Formula	System	Functional	Remark	Intrinsic coercive field for forward switching, from the steepest slope of the energy path [MV/cm]	Intrinsic coercive field from the maximum slope of the switching path, backward [MV/cm]
ZrO2 in space group Pca2₁ (No. 29)	(101)-oriented film under +3% epitaxial (biaxial) strain, coherent switching in which polar and spacer layers interchange	PBEsol	the same calculation in r2SCAN+rVV10 missed its lab check; real films switch at far lower fields	5.0	4.9
GaN (wurtzite), Mg content 16.7% and Ti content 16.7% of cation sites	(0001) film, -2% biaxial strain, Ga32Mg8Ti8N48 SQS cell, homogeneous polarization switching via the h-BN-like structure	r2SCAN	the same calculation in r2SCAN+rVV10 missed its lab check; real films switch at far lower fields	38.4	37.9
wurtzite AlN with Mg on 25% of the cation sites and Hf on 25% of the cation sites, with the dopants filling whole columns along c	stress-free, Al24Mg12Hf12N48 cell, uniform polarization reversal through the layered hexagonal structure	r2SCAN+rVV10	this method missed its lab check; real films switch at far lower fields	9.3	9.5
o-Hf0.5Zr0.5O2 (Pca2₁, polar) with 1.56% of O sites vacant and uncompensated	biaxially strained (0%) (111) film, single Hf16Zr16O63 SQS, coherent polarization reversal, O-crossing path through Pbcm (cation planes traversed)	PBEsol	the same calculation in r2SCAN+rVV10 missed its lab check; real films switch at far lower fields	15.7	16.2
wz-BeO with a cation-site Mg concentration of 4.17%	zero external stress, single Be46Mg2O48 SQS cell, concerted ferroelectric switching via layered hexagonal geometry	r2SCAN+rVV10	this method missed its lab check; real films switch at far lower fields	50.0	50.3
vacancy-compensated In-doped Pca2₁ ZrO2, In on 6.25% of cation sites and vacancies on 1.56% of O sites	(111) thin film, in-plane biaxial strain 0%, one Zr30In2O63 quasirandom supercell, homogeneous ferroelectric switching with the path passing through the tetragonal polymorph	r2SCAN+rVV10	this method missed its lab check; real films switch at far lower fields	8.0	8.6
AlN (wurtzite), Mg content 8.33% and Zr content 8.33% of cation sites	(0001) film, 0% biaxial strain, Al40Mg4Zr4N48 SQS cell, homogeneous polarization switching via the h-BN-like structure	LDA	the same calculation in r2SCAN+rVV10 missed its lab check; real films switch at far lower fields	27.4	26.8
GaN (wurtzite), Ca content 8.33% and Zr content 8.33% of cation sites	(0001) film, +2% biaxial strain, Ga40Ca4Zr4N48 SQS cell, homogeneous polarization switching via the h-BN-like structure	r2SCAN+rVV10	this method missed its lab check; real films switch at far lower fields	28.3	27.6